Calculated properties

HSE06 on r2SCAN geometries run on low-density a-InGaZnO4 (ρ = 5.24 g/cm³), Zn atom (bonded to 4 O and 1 H; to 4 O without the defect; 1.90 Å from the defect) at an O vacancy holding one H (charge +1; as H on metal; the missing O was bonded to 2 In, 1 Ga and 1 Zn; nearest metals Ga at 1.8 Å, Zn at 2.0 Å, In at 2.5 Å, In at 3.1 Å and In at 3.7 Å) (remark: such values missed their lab check; a learned potential made the glass) finished: quadrupole coupling C_Q of ⁶⁷Zn = 34.5 MHz